DFT results

compound  symmetry  case  theory  remark  result  experiment
tetragonal ZrS  I41md  -  DFT-PBEsol  -  589 nm reflectivity 46.08 %; refractive index n (λ = 589 nm) 3.350; optical extinction coefficient at a wavelength of 589 nm 2.434; refractive index n (λ = 193 nm) 2.574; optical extinction coefficient at a wavelength of 193 nm 2.009  -
tetragonal LiCu2AgCl4  I-4  -  SOGGA  -  589 nm reflectivity 13.19 %; refractive index n (λ = 589 nm) 2.129; optical extinction coefficient at a wavelength of 589 nm 0.140; refractive index n (λ = 193 nm) 2.244; optical extinction coefficient at a wavelength of 193 nm 0.816  -
Sc4C3  I-43d  Mo substituting for Sc, 1 in 16  TASK  -  589 nm reflectivity 40.91 %; refractive index n (λ = 589 nm) 4.095; optical extinction coefficient at a wavelength of 589 nm 1.326; refractive index n (λ = 193 nm) 2.030; optical extinction coefficient at a wavelength of 193 nm 1.697  -
rhombohedral CuNiAl12  R-3  -  DFT-PBEsol  -  589 nm reflectivity 79.04 %; refractive index n (λ = 589 nm) 2.655; optical extinction coefficient at a wavelength of 589 nm 6.108; refractive index n (λ = 193 nm) 0.334; optical extinction coefficient at a wavelength of 193 nm 2.303  -
orthorhombic Nb5Ru  Cmmm  -  DFT (LDA)  -  589 nm reflectivity 69.14 %; refractive index n (λ = 589 nm) 3.054; optical extinction coefficient at a wavelength of 589 nm 4.811; refractive index n (λ = 193 nm) 0.914; optical extinction coefficient at a wavelength of 193 nm 2.882  -
tetragonal MgSc2Si2  P4/mbm  -  LAK  -  589 nm reflectivity 52.81 %; refractive index n (λ = 589 nm) 3.726; optical extinction coefficient at a wavelength of 589 nm 3.041; refractive index n (λ = 193 nm) 1.535; optical extinction coefficient at a wavelength of 193 nm 2.229  -
cubic HfTaAl4  F-43m  -  DFT (LDA)  -  589 nm reflectivity 54.23 %; refractive index n (λ = 589 nm) 4.031; optical extinction coefficient at a wavelength of 589 nm 3.150; refractive index n (λ = 193 nm) 1.341; optical extinction coefficient at a wavelength of 193 nm 2.755  -
triclinic In2B2As3Sb  P1  -  MS2  -  589 nm reflectivity 38.43 %; refractive index n (λ = 589 nm) 4.054; optical extinction coefficient at a wavelength of 589 nm 0.891; refractive index n (λ = 193 nm) 1.281; optical extinction coefficient at a wavelength of 193 nm 2.535  -
monoclinic Ag4TeSe2S3  C2/m  -  LAK  -  589 nm reflectivity 30.09 %; refractive index n (λ = 589 nm) 2.793; optical extinction coefficient at a wavelength of 589 nm 1.262; refractive index n (λ = 193 nm) 1.223; optical extinction coefficient at a wavelength of 193 nm 1.519  -
tetragonal Ca2CdSbBr3  P4/mmm  -  SCAN  -  589 nm reflectivity 20.33 %; refractive index n (λ = 589 nm) 2.520; optical extinction coefficient at a wavelength of 589 nm 0.512; refractive index n (λ = 193 nm) 1.793; optical extinction coefficient at a wavelength of 193 nm 1.239  -
rhombohedral LaLuCu2O6  R32  -  BEEF-vdW  -  589 nm reflectivity 41.69 %; refractive index n (λ = 589 nm) 1.454; optical extinction coefficient at a wavelength of 589 nm 1.988; refractive index n (λ = 193 nm) 2.374; optical extinction coefficient at a wavelength of 193 nm 0.550  -
Li3Zn5Ag6  Amm2  -  DFT-r2SCAN  -  589 nm reflectivity 86.37 %; refractive index n (λ = 589 nm) 0.654; optical extinction coefficient at a wavelength of 589 nm 4.058; refractive index n (λ = 193 nm) 0.799; optical extinction coefficient at a wavelength of 193 nm 1.508  -
Ag  Im-3m  -  MN12-L  -  589 nm reflectivity 95.47 %; refractive index n (λ = 589 nm) 0.110; refractive index n (λ = 193 nm) 1.122; optical extinction coefficient at a wavelength of 193 nm 1.073  Ag (Fm-3m): refractive index 0.07 (at 650 nm, 298 K)
orthorhombic Fe3RuAl12  Amm2  -  DFT-PBEsol  -  589 nm reflectivity 49.54 %; refractive index n (λ = 589 nm) 4.824; optical extinction coefficient at a wavelength of 589 nm 2.078; refractive index n (λ = 193 nm) 1.003; optical extinction coefficient at a wavelength of 193 nm 2.651  -
rhombohedral Al6N5P  R3  -  HSE06+BSE  -  589 nm reflectivity 16.33 %; refractive index n (λ = 589 nm) 2.356  -
monoclinic Ba2Sr2PbGeS8  Pm  -  DFT-r2SCAN  -  589 nm reflectivity 16.66 %; refractive index n (λ = 589 nm) 2.364; optical extinction coefficient at a wavelength of 589 nm 0.170; refractive index n (λ = 193 nm) 2.489; optical extinction coefficient at a wavelength of 193 nm 1.698  -
tetragonal InAgGa2S4  I4/m  -  SCAN  -  589 nm reflectivity 24.40 %; refractive index n (λ = 193 nm) 1.913  -
orthorhombic ZnCd3Se4  Amm2  -  DFT-HSE06  doubtful: the k-mesh, or the interpolation on it, may be too coarse  589 nm reflectivity 20.47 %; refractive index n (λ = 589 nm) 2.640; optical extinction coefficient at a wavelength of 589 nm 0.170  -
monoclinic PdNi2AuIn6  Pm  -  DFT-PBEsol  -  589 nm reflectivity 59.73 %; refractive index n (λ = 589 nm) 3.457; optical extinction coefficient at a wavelength of 589 nm 3.804; refractive index n (λ = 193 nm) 0.945; optical extinction coefficient at a wavelength of 193 nm 1.949  -
CoCrO4  Cmcm  -  DFT-PBEsol  -  589 nm reflectivity 33.06 %; refractive index n (λ = 589 nm) 2.420; optical extinction coefficient at a wavelength of 589 nm 1.662; refractive index n (λ = 193 nm) 1.698; optical extinction coefficient at a wavelength of 193 nm 1.683  -
rock-salt HgS  Fm-3m  -  DFT-r2SCAN  -  589 nm reflectivity 35.36 %; refractive index n (λ = 589 nm) 3.849; refractive index n (λ = 193 nm) 1.143; optical extinction coefficient at a wavelength of 193 nm 1.349  HgS (red, hexagonal, P3121): refractive index 2.85 (at 589 nm, lower of two listed values)
orthorhombic Cr2NiCN  Cmc21  -  DFT-PBEsol  -  589 nm reflectivity 56.19 %; refractive index n (λ = 589 nm) 3.664; optical extinction coefficient at a wavelength of 589 nm 3.421; refractive index n (λ = 193 nm) 1.756; optical extinction coefficient at a wavelength of 193 nm 2.299  -
trigonal CsRb2Na15As6  P31m  -  DFT (LDA)  -  589 nm reflectivity 35.34 %; refractive index n (λ = 589 nm) 2.985; optical extinction coefficient at a wavelength of 589 nm 1.608; refractive index n (λ = 193 nm) 0.653; optical extinction coefficient at a wavelength of 193 nm 1.184  -
InAg6Ga  P4/mmm  -  MS-PBEl  -  589 nm reflectivity 86.12 %; optical extinction coefficient at a wavelength of 589 nm 4.209; refractive index n (λ = 193 nm) 1.103  -
monoclinic RbAlSe2  C2/c  -  HSE06+BSE  -  589 nm reflectivity 14.20 %; refractive index n (λ = 589 nm) 2.210  -
tetragonal In5CP4  I4/m  -  DFT-PBEsol  -  589 nm reflectivity 48.23 %; refractive index n (λ = 589 nm) 4.780; optical extinction coefficient at a wavelength of 589 nm 1.877; refractive index n (λ = 193 nm) 1.408; optical extinction coefficient at a wavelength of 193 nm 2.213  -
rhombohedral Ba2OsRhO6  R-3  -  DFT-PBEsol  -  589 nm reflectivity 43.26 %; refractive index n (λ = 589 nm) 0.933; optical extinction coefficient at a wavelength of 589 nm 1.685; refractive index n (λ = 193 nm) 1.660; optical extinction coefficient at a wavelength of 193 nm 0.972  -
Sr4SnS5  I4/m  -  SCAN  doubtful  589 nm reflectivity 24.71 %; refractive index n (λ = 589 nm) 1.326; optical extinction coefficient at a wavelength of 589 nm 1.278  -
cubic GdCu4In  F-43m  -  DFT-PBEsol  -  589 nm reflectivity 69.61 %; refractive index n (λ = 589 nm) 3.536; optical extinction coefficient at a wavelength of 589 nm 5.095; refractive index n (λ = 193 nm) 0.850; optical extinction coefficient at a wavelength of 193 nm 2.019  -
Ag4TeSe5  I4/m  -  LAK  -  589 nm reflectivity 38.66 %; refractive index n (λ = 589 nm) 3.232; optical extinction coefficient at a wavelength of 589 nm 1.779; refractive index n (λ = 193 nm) 1.043; optical extinction coefficient at a wavelength of 193 nm 1.367  -
LaAgSeSO8  P3m1  -  DFT-PBEsol  -  589 nm reflectivity 10.63 %; refractive index n (λ = 589 nm) 1.967; optical extinction coefficient at a wavelength of 589 nm 0.000; refractive index n (λ = 193 nm) 2.193; optical extinction coefficient at a wavelength of 193 nm 0.560  -
cubic Sr2TaNbO6  Fm-3m  -  r2SCAN+rVV10  -  589 nm reflectivity 39.20 %; refractive index n (λ = 589 nm) 0.391; optical extinction coefficient at a wavelength of 589 nm 0.799; refractive index n (λ = 193 nm) 2.512; optical extinction coefficient at a wavelength of 193 nm 0.826  -